- AuTeSe in P2/c: r2SCAN+rVV10 N(E_F) including spin-orbit coupling 0.19 per eV per atom
- TaNbAuZn in Cmm2: DFT (r2SCAN) N(E_F) including spin-orbit coupling 0.51 per eV per atom
- Pd4Pt4Zn in I4/mmm: DFT (r2SCAN) N(E_F) including spin-orbit coupling 1.15 per eV per atom
- Ti8CuSb2 in C2/m: DFT (r2SCAN) N(E_F) including spin-orbit coupling 0.77 per eV per atom
- Y3ScC2Te2 in P3m1: DFT (r2SCAN) N(E_F) including spin-orbit coupling 0.12 per eV per atom
- CaCo2SbN in Cmcm: DFT (r2SCAN) N(E_F) including spin-orbit coupling 0.24 per eV per atom
- BaAuSi3 in I4mm: DFT (r2SCAN) N(E_F) including spin-orbit coupling 0.23 per eV per atom
- Zr2Te3 in P21/m: r2SCAN+rVV10 N(E_F) including spin-orbit coupling 0.21 per eV per atom
- TaPd2Pt4 in C2/m: DFT (r2SCAN) N(E_F) including spin-orbit coupling 0.71 per eV per atom
- MgFePdPt in F-43m: DFT (r2SCAN) N(E_F) including spin-orbit coupling 0.71 per eV per atom
- Hf5Ni2Ir in I4/mcm: DFT (r2SCAN) N(E_F) including spin-orbit coupling 0.91 per eV per atom, atomization energy per atom with SOC 6.23 eV per atom
- Y4Sb2Te in I-42d: r2SCAN+rVV10 N(E_F) including spin-orbit coupling 0.71 per eV per atom
- Ba2Sn2Bi in Cmmm: r2SCAN+rVV10 N(E_F) including spin-orbit coupling 0.34 per eV per atom
- CaPuBr4 in C2/m: r2SCAN+rVV10 N(E_F) including spin-orbit coupling 0.31 per eV per atom
- Ra4LaMn3O12 in R-3m: r2SCAN+U N(E_F) including spin-orbit coupling 0.59 per eV per atom
- Ta3VMo2 in P4/mmm: DFT (r2SCAN) N(E_F) including spin-orbit coupling 0.83 per eV per atom